DFT results

compound	space group	case	theory	remark	a_iso(⁹¹Zr) [MHz]
monoclinic zirconia	P2₁/c	substitutional Nb on the Zr site next to an O vacancy defect, charge -2, spin 1/2, on the O site with 4 Zr at a mean 2.21 Å, about C1 symmetry, nucleus: Zr with 6 O at 2.11 to 2.24 Å, 3.12 Å from the atom with the most spin	PBEsol on HSE06 geometries	hardly checked against measurements for such a metal; the isotropic part is numerically unsure by about 3 MHz; the isotropic part lacks core polarization	-6.01
ordered Hf₀.₅Zr₀.₅O₂	Pc	substitutional C on the O site next to substitutional F on the O site, polar orthorhombic phase, Hf and Zr in alternate (001) planes, charge -2, spin 1/2, on the O site with 1 Hf and 2 Zr at a mean 2.11 Å and the O site with 2 Hf and 2 Zr at a mean 2.19 Å, about C1 symmetry, nucleus: Zr with 7 O at 2.08 to 2.22 Å, 3.31 Å from the atom with the most spin	DD-PBE0 on HSE06 geometries	hardly checked against measurements for such a metal; much of the isotropic part may be the PAW potential's error; the isotropic part is numerically unsure by about 3 MHz; the orbital term is left out, and may be large; the isotropic part lacks core polarization	25.9
zirconium silicate	I4₁/amd	O vacancy defect, charge +1, spin 1/2, about Cs symmetry, nucleus: Zr with 7 O at 2.08 to 2.23 Å, 3.13 Å from the atom with the most spin	r2SCAN on HSE06 geometries	this charge is never the stable one; the isotropic part is numerically unsure by about 3 MHz; the isotropic part lacks core polarization; in a test radical the isotropic part was over 25% off the all-electron value	7.11
quartz (silica)	P3₂21	substitutional Sn on the Si site next to substitutional Zr on the Si site, charge +1, spin 1/2, about C1 symmetry, nucleus: Zr with 6 O at 1.89 to 2.74 Å, part of the defect, 2.33 Å from the atom with the most spin	PBEsol on HSE06 geometries	the isotropic part is numerically unsure by about 3 MHz; the isotropic part lacks core polarization	13.3
2H-aluminum nitride	-	substitutional Hf on the Al site next to substitutional Zr on the Al site, charge 0, spin 1, about Cs symmetry, nucleus: Zr with 5 N at 2.09 to 2.79 Å, part of the defect and with the most spin	HSE	hardly checked against measurements for such a metal; the ground state is unsure; much of the isotropic part may be the PAW potential's error; the isotropic part is numerically unsure by about 3 MHz; the orbital term is left out, and may be large; the isotropic part lacks core polarization	10.6
monoclinic HfO2	P21/c	C on O's site next to Zr on Hf's site, charge -1, spin 1/2, on the O site with 4 Hf at a mean 2.20 Å, about C1 symmetry, nucleus: Zr with 6 O at 2.06 to 2.30 Å and 1 C at 2.18 Å, part of the defect, 2.18 Å from the atom with the most spin	HSE	this charge is never the stable one; the isotropic part is numerically unsure by about 3 MHz; the isotropic part lacks core polarization	-44.3
α-alumina	R-3c	substitutional Cl on the O site next to substitutional Zr on the Al site, charge +1, spin 1/2, about C1 symmetry, nucleus: Zr with 5 O at 2.01 to 2.27 Å and 1 Cl at 2.39 Å, part of the defect and with the most spin	DD-PBE0 on HSE06 geometries	hardly checked against measurements for such a metal; much of the isotropic part may be the PAW potential's error; the isotropic part is numerically unsure by about 3 MHz; the orbital term is left out, and may be large; the isotropic part lacks core polarization	150